Task: estimate the DFT-r2SCAN result for CuAl2PSe2 (F222) (remark: doubtful).
Answer: m_e* 0.50 m0

Q: What does DFT-r2SCAN give for a neutral Fe vacancy in CoFe4NiPd2 (P4/mmm, no. 123) (32-atom supercell)?
A: The average outward displacement of the defect's nearest neighbors is -0.052 Å and the maximum host-atom displacement Δr_max is 0.170 Å.

Q: What does MVS give for Nb6AsPS12 (Pm)?
A: The density of states N(E) averaged over approximately E_F ± 0.4 eV is 0.426 states/eV per atom.

Task: estimate the PET-OMAD-S (machine-learned potential) result for LaRu3Ta2 (P4/mmm, no. 123) (remark: without LO-TO splitting).
Answer: top zone-centre optical mode 219 cm⁻¹

Task: estimate the DD-PBE0 result for substitutional In on the Sr site in strontium zirconium trioxide (SrZrO3) (Pnma, no. 62) (1/8 substitution).
Answer: computed largest energy gap near the Fermi level 2.450 eV, computed gap between the highest occupied and lowest unoccupied levels 2.123 eV, net spin magnetisation per cell 1 μB and largest local magnetic moment (spin contribution) 0.234 μB

Q: What does DFT-HSE06 give for the (110) surface of Zr2TiNb2N5 (I4mm) (8.8 Å film)?
A: The density of states N(E) averaged over approximately E_F ± 0.2 eV is 0.248 states/eV per atom.

Task: estimate the SevenNet-l3i5 (machine-learned potential) result for substitutional Pt on the Pd site in AuCu3Pd2 (P4/mmm, no. 123) (1/8 substitution).
Answer: substitutional energy 0.00 eV

Task: estimate the DFT-r2SCAN result for a (10-10)-oriented GeInO3 surface (P-31m, no. 162) (4.6 Å thick film).
Answer: computed E_gap 1.53 eV

Q: What does TASK give for a neutral Cu vacancy in Ba2PdCuAl6 (R-3m) (40-atom cell)?
A: The density of states N(E) averaged over approximately E_F ± 0.4 eV is 0.265 states/eV per atom.

Task: estimate the r2SCAN+D3(BJ)-ATM result for Se substituting for S (site 1 of 2) in BaTi4S8 (R-3m) (12.5% Se).
Answer: density of states N(E) averaged over approximately E_F ± 0.4 eV 0.527 states/eV per atom

Task: estimate the DFT-HSE06 result for AuCo3Sn2 (P-3m1, no. 164).
Answer: density of states N(E) averaged over approximately E_F ± 0.2 eV 0.295 states/eV per atom, spin polarisation near the Fermi level -32.18 % and largest local magnetic moment (spin contribution) 1.674 μB

Q: What does DFT-PBEsol give for a neutral B-on-As antisite defect (next to 3 Al and 1 In) in Al2As4BIn (R3m, no. 160) (relative to the pure elements, supercell of 32 atoms) (remark: doubtful)?
A: The E_form is 2.21 eV.

Task: estimate the DFT-r2SCAN result for a neutral Y vacancy in NaYP2S6 (P-1) (40-atom cell).
Answer: average outward displacement of the defect's nearest neighbors -0.089 Å and maximum host-atom displacement Δr_max 0.785 Å

Task: estimate the DFT-r2SCAN result for substitutional Br on the Se site (3-fold site) in AgISe3 (Pmna, no. 53) (1/24 substitution).
Answer: substitutional energy 0.66 eV

Q: What does DFT-r2SCAN give for substitutional Ga on the B site in molybdenum triboride (MoB3) (R-3m, no. 166) (1/24 substitution)?
A: The unit-cell parameter a is 5.293 Å, the lattice parameter c is 9.394 Å, the average distance from the impurity site to the 3 nearest atoms is 1.990 Å and the ΔV/V (per-atom volumes) is 3.526 %.

Task: estimate the DFT-r2SCAN result for La substituting for Sr in Sr2Au4Ge3Sb (C222) (1 in 6).
Answer: density of states N(E) averaged over approximately E_F ± 0.4 eV 0.355 states/eV per atom

Q: What does DFT-PBEsol give for a (100)-oriented Po3Ra surface (P4/mbm, no. 127) (4.1 Å thick film)?
A: The specific surface energy is 0.36 J/m^2.

Task: estimate the DFT-PBEsol result for Ge4MoTi (Pmn21, no. 31).
Answer: mean atomic volume 15.9 Å³/atom

Task: estimate the PET-OMat-S (machine-learned potential) result for a neutral Ga-on-Sb antisite defect (site 4 of 5) in AsGa2In4Sb5 (P3m1, no. 156) (relative to the pure elements, supercell of 36 atoms).
Answer: E_form 1.00 eV

Q: What does PET-OMAD-S (machine-learned potential) give for Ca2Nb4IrPt3 (Amm2) (remark: doubtful: it relaxed to a cell whose proportions differ from the given one's by over 8%)?
A: The bulk elastic modulus is 138 GPa.

Task: estimate the DFT-r2SCAN result for a (11-20)-oriented CGe2Si3 surface (P3m1, no. 156) (7.3 Å thick film).
Answer: electron affinity χ 4.81 eV

Task: estimate the DFT-r2SCAN result for a neutral Ti vacancy in Cu2Ga2HfNi2Ti (P-4m2, no. 115) (32-atom supercell).
Answer: average outward displacement of the defect's nearest neighbors -0.407 Å and maximum host-atom displacement Δr_max 0.929 Å

Q: What does DFT-r2SCAN give for substitutional Na on the Cu site in β-CuPd (1/16 substitution) (remark: doubtful: the average over energy may be far from the value at the Fermi level itself, and can even change the other way)?
A: The density of states N(E) averaged over approximately E_F ± 0.4 eV is 0.901 states/eV per atom.

Task: estimate the DFT-r2SCAN result for a neutral Cd-on-Zn antisite defect (site 1 of 4) in CdS5Zn4 (Cm, no. 8) (relative to the pure elements, supercell of 30 atoms).
Answer: E_form 0.47 eV